Simulation summary

band alignment (HSE06, as a correction to r2SCAN) run on Tb2GaAlO6 in P21/c, (100) surface, against: GaN (remark: 4f levels left out) finished: HSE06 conduction band offset relative to GaN = 2.52 eV, HSE06 valence band offset (hole barrier) from GaN = 1.14 eV, HSE06 limiting barrier height for carriers from GaN = 1.14 eV
band alignment (HSE06, as a correction to r2SCAN) run on CF-type Al₂CaO₄, (101) face, against: GaN (remark: about 3.9 eV more on a face of like energy) finished: HSE06 conduction band offset relative to GaN = 1.39 eV
band alignment (HSE06, as a correction to r2SCAN) run on SrO₂ in I4/mmm, (001) face finished: HSE06 conduction band offset relative to GaN = 1.97 eV, HSE06 valence band offset (hole barrier) from GaN = -0.49 eV, limiting energy barrier from GaN at the lowest-energy facet with the HSE06 hybrid functional = -0.49 eV
band alignment (HSE06, as a correction to r2SCAN) run on Ca2MgWO6 in P21/c, (010) surface, against: GaN (remark: about 1.7 eV more on a face of like energy) finished: HSE06 conduction band offset relative to GaN = 0.07 eV
band alignment (HSE06, as a correction to r2SCAN) run on Al₂SrBaGe₂N₆ in Pmc2₁, (110) face, against: GaN (remark: about 0.9 eV less on a face of like energy) finished: HSE06 conduction band offset relative to GaN = 3.42 eV